DFT results

1. wz-AlN:Mg,Ta with 25% Mg and 12.5% Ta as percentages of all cation sites, (0001) epitaxial film, +1% biaxial strain, alloy modeled by one Al30Mg12Ta6N48 SQS: r2SCAN meta-GGA (remark: the same calculation in r2SCAN+rVV10 missed its lab check) optical permittivity perpendicular to c 4.74, optical permittivity along c 5.09
2. wurtzite-structure ZnO with 16.7% of its cation sites occupied by Mg, (0001) epitaxial film, -2% biaxial strain, alloy modeled by one Zn40Mg8O48 SQS: r2SCAN meta-GGA (remark: the same calculation in r2SCAN+rVV10 missed its lab check) optical permittivity perpendicular to c 3.91, optical permittivity along c 4.05
3. wurtzite GaN with La on 33.3% of the cation sites, stress-free, one quasi-random Ga32La16N48 cell: HSE06 hybrid DFT (remark: the same calculation in r2SCAN+rVV10 missed its lab check) optical permittivity perpendicular to c 6.22, optical permittivity along c 6.21
4. wurtzite ZnO with Sn on 4.17% of the cation sites and compensating vacancies on 4.17% of the cation sites, stress-free, one quasi-random Zn44Sn2O48 cell: r2SCAN+rVV10 (remark: this method missed its lab check) optical permittivity perpendicular to c 4.43, optical permittivity along c 4.47
5. wurtzite AlN with Mg on 12.5% of the cation sites and Zr on 12.5% of the cation sites, with the dopants confined to every second basal plane, stress-free, Al36Mg6Zr6N48 cell: r2SCAN meta-GGA (remark: the same calculation in r2SCAN+rVV10 missed its lab check) optical permittivity perpendicular to c 4.78, optical permittivity along c 4.91
6. wurtzite AlN with Er on 4.17% of the cation sites, stress-free, one quasi-random Al46Er2N48 cell: r2SCAN meta-GGA (remark: the same calculation in r2SCAN+rVV10 missed its lab check) optical permittivity perpendicular to c 4.31, optical permittivity along c 4.48
7. wurtzite-structure ZnO with 8.33% of its cation sites occupied by Be, (0001) epitaxial film, -3% biaxial strain, alloy modeled by one Zn44Be4O48 SQS: DFT-LDA (remark: the same calculation in r2SCAN+rVV10 missed its lab check) optical permittivity perpendicular to c 4.64, optical permittivity along c 4.88
8. wurtzite-structure GaN with 41.7% of its cation sites occupied by Sc, stress-free, Ga28Sc20N48 SQS supercell, one configuration: DFT (PBEsol) (remark: the same calculation in r2SCAN+rVV10 missed its lab check) optical permittivity perpendicular to c 6.32, optical permittivity along c 6.56